Computed values

| formula | space group | method | result |
|---|---|---|---|
| PtCu4Au2 | No. 139 | DFT (r2SCAN) | free-carrier plasma energy without interband screening 5.75 eV; lowest unscreened intraband plasma energy over electric-field directions 5.63 eV; quasi-static Q_LSPR (−ε_1/ε_2) at 633 nm 0.63; α_s (opaque sample) 32 %; T_vis of a 10 nm film 30 %; spectral width of the indefinite-permittivity range 0.00 eV |
| TiCu6Zn | No. 12 | DFT (r2SCAN) | bulk modulus 153 GPa |